| Formula | Symmetry | Case | Method | V/N [Å3/atom] |
|---|---|---|---|---|
| HfSnS4 | C2/m | -2.4% uniaxial strain along [001] | PBE+D3(BJ) | 22.0 |
| orthorhombic Ru2ZrPb3O9 | Cmmm | - | SevenNet-0 (machine-learned potential) | 13.6 |
| InGaAlSb3 | P3m1 | +1.5% uniaxial strain along [1-100] | PET-OMat-S (machine-learned potential) | 32.5 |
| FeTaO4 | P21/c | +1.2% uniaxial strain along [100] | DFT-PBE | 11.4 |